DFT results

crystal  case  method  remark  thermochemical threshold energy at 0 K [eV]
ionizing electron collision that splits a free VH molecule to give H + V⁺ + 2e  -  CCSD(T)//ωB97X-D3(BJ)  not checked against measurements  9.21
the gas-phase dissociative electron attachment e⁻ + Li(OH) → Li⁻ + OH  -  CCSD(T)//ωB97X-D3(BJ)  not checked against measurements  3.81
gas-phase dissociative ionization e⁻ + tBuNHNH2 → (CH3)2CNHNH2⁺ + CH3 + 2 e⁻  parent molecule: tert-butylhydrazine  r²SCAN-D4//ωB97X-D3(BJ)  -  8.22
gas-phase dissociative electron attachment e⁻ + HfCl3(SMe) → HfCl2(SMe)⁻ + Cl  -  PBE0-D3(BJ)//ωB97X-D3(BJ)  not checked against measurements; a ground state's spin is unsure  4.29
the gas-phase dissociative electron attachment e⁻ + HfCl2Br2 → HfClBr2⁻ + Cl  -  ωB97M-V//ωB97X-D3(BJ)  not checked against measurements  3.84
the gas-phase dissociative electron attachment e⁻ + InMeCl2 → InCl2⁻ + CH3  -  r²SCAN-D4//ωB97X-D3(BJ)  not checked against measurements  -0.80
gas-phase ion-pair dissociation e⁻ + TaCl$_4$I → TaCl$_3$I⁺ + Cl⁻ + e⁻  -  PBE0-D3(BJ)//ωB97X-D3(BJ)  not checked against measurements  7.05
gas-phase dissociative electron attachment e⁻ + HNMe2 → CH2NHMe + H⁻  parent molecule: dimethylamine  B2GP-PLYP-D3(BJ)//ωB97X-D3(BJ)  not checked against measurements  3.30
dissociative attachment process e + SnH$_2$Br → H⁻ + SnHBr in the gas phase  -  ωB97M-V//ωB97X-D3(BJ)  not checked against measurements  0.85
the gas-phase dissociative ionization e⁻ + GaH(PH3) → GaH⁺ + PH3 + 2 e⁻  -  B2GP-PLYP-D3(BJ)//ωB97X-D3(BJ)  not checked against measurements  8.61
gas-phase dissociative electron attachment e⁻ + GaH2(SiMe3) → GaH2⁻ + SiMe3  -  ωB97M-V//ωB97X-D3(BJ)  not checked against measurements  1.80
gas-phase ion-pair formation e⁻ + RuCp(dmpd) → Ru(dmpd)⁺ + Cp⁻ + e⁻  dmpd: 2,4-dimethylpentadienyl  B2GP-PLYP-D3(BJ)//ωB97X-D3(BJ)  not checked against measurements  9.35
the gas-phase dissociative ionization e⁻ + Rh(O)H → RhO⁺ + H + 2 e⁻  -  B2GP-PLYP-D3(BJ)//ωB97X-D3(BJ)  not checked against measurements  11.16
reaction Ag(OH)(g) + e⁻ → Ag⁺(g) + OH⁻(g) + e⁻  -  ωB97M-V//ωB97X-D3(BJ)  not checked against measurements  8.01
gas-phase ion-pair dissociation e⁻ + BH$_3$(AsH$_3$) → BH$_2$(AsH$_3$)⁺ + H⁻ + e⁻  -  B2GP-PLYP-D3(BJ)//ωB97X-D3(BJ)  not checked against measurements  9.90
dissociative electron attachment to gas-phase SiH(NSi$_2$H$_6$) forming NSi$_2$H$_6$⁻ and SiH  -  CCSD(T)//ωB97X-D3(BJ)  not checked against measurements  1.65
dissociative (e,2e) ionization of gas-phase Ga(CF$_3$) to Ga⁺ and neutral CF$_3$  -  PBE0-D3(BJ)//ωB97X-D3(BJ)  not checked against measurements  8.67
gas-phase dissociative electron attachment e⁻ + SiCl2(NEtMe) → SiCl2⁻ + NEtMe  -  CCSD(T)//ωB97X-D3(BJ)  not checked against measurements  1.12
the gas-phase ion-pair formation e⁻ + NiCl2(NH3) → NiCl(NH3)⁺ + Cl⁻ + e⁻  -  B2GP-PLYP-D3(BJ)//ωB97X-D3(BJ)  not checked against measurements  7.60
gas-phase ion-pair formation e⁻ + InMeI2 → InI2⁻ + CH3⁺ + e⁻  -  r²SCAN-D4//ωB97X-D3(BJ)  not checked against measurements  9.22
the gas-phase dissociative electron attachment e⁻ + MoHCl → MoH⁻ + Cl  -  CCSD(T)//ωB97X-D3(BJ)  not checked against measurements; a ground state's spin is unsure; spin-contaminated  3.28
gas-phase dissociative electron attachment e⁻ + VO(OiPr) → VO + OiPr⁻  -  r²SCAN-D4//ωB97X-D3(BJ)  not checked against measurements  2.11
gas-phase dissociative ionization e⁻ + SiEt(OMe)2 → SiEt(OMe)⁺ + OCH3 + 2 e⁻  -  PBE0-D3(BJ)//ωB97X-D3(BJ)  not checked against measurements  10.89
dissociative electron attachment to gas-phase W(C$_2$H$_4$)(CO)$_5$ producing W(C$_2$H$_4$)(CO)$_4$⁻ and CO  -  ωB97M-V//ωB97X-D3(BJ)  not checked against measurements  -0.07
the gas-phase dissociative ionization e⁻ + BHF2 → BHF⁺ + F + 2 e⁻  -  r²SCAN-D4//ωB97X-D3(BJ)  not checked against measurements  15.41
the gas-phase dissociative ionization e⁻ + YBr2(NH2) → YBr2⁺ + NH2 + 2 e⁻  -  ωB97M-V//ωB97X-D3(BJ)  not checked against measurements  10.94
gas-phase dissociative ionization e⁻ + AuCl(CNMe) → Au(CNMe) + Cl⁺ + 2 e⁻  CNMe: methyl isocyanide  B2GP-PLYP-D3(BJ)//ωB97X-D3(BJ)  not checked against measurements  17.67
O$_2$CH⁻ formation from gaseous Al(O$_2$CH)$_3$ by electron-induced ion-pair dissociation, leaving Al(O$_2$CH)$_2$⁺  -  B2GP-PLYP-D3(BJ)//ωB97X-D3(BJ)  not checked against measurements  8.58
dissociative attachment of an electron to an isolated In(OH) molecule yielding OH⁻ and atomic In  -  B2GP-PLYP-D3(BJ)//ωB97X-D3(BJ)  not checked against measurements  2.30
gas-phase dissociative ionization e⁻ + Mo(acac) → Mo⁺ + acac + 2 e⁻  acac: acetylacetonato  PBE0-D3(BJ)//ωB97X-D3(BJ)  not checked against measurements; a ground state's spin is unsure  10.21
gas-phase dissociative ionization e⁻ + MoOCl(OMe) → MoCl(OMe)⁺ + O + 2 e⁻  -  PBE0-D3(BJ)//ωB97X-D3(BJ)  not checked against measurements  13.92
gas-phase dissociative ionization e⁻ + Mg(SMe)2 → Mg(SMe)⁺ + SMe + 2 e⁻  -  r²SCAN-D4//ωB97X-D3(BJ)  not checked against measurements  10.16